Simulation summary

## AlO6Sn2Ta in P4/mmm
revPBE results
V/N: 12.5 Å3/atom

## BrCsKNO8 in I-4m2, in the unit cell of CsKNO8I
PBE results
mean nearest-neighbor separation: 1.769 Å
mean distance d_avg of the 4 nearest atoms from the Br site: 1.652 Å